{"formula": "zinc-blende CdS", "sg": "No. 216", "xc": "r2SCAN meta-GGA", "Debye temperature from elastic constants [K]": 217.9, "lab value": "CdS (wurtzite, P63mc): Debye temperature = 219 K (0 K)"}
{"formula": "rhombohedral Ba1 Cl6 Ni1", "sg": "No. 166", "case": "at 2 GPa", "xc": "M06-SX", "E_onset (α = 10 μm⁻¹) [eV]": 2.037, "optical reflectance for 589 nm light [%]": 34.46, "optical constant n at 589 nm": 3.679, "extinction coefficient at 589 nm": 0.748, "optical constant n at 193 nm": 1.274, "extinction coefficient at 193 nm": 0.325}
{"formula": "TaRu2Co", "sg": "Pmm2", "xc": "GGA-PBEsol", "calculated energy gap [eV]": 0.00}
{"formula": "trigonal Al3 Pt2", "sg": "No. 164", "case": "ε_[11-20] = -2%, uniaxial", "xc": "BLYP", "D(E) averaged from about 0.2 eV below to about 0.2 eV above EF [states/eV per atom]": 0.172}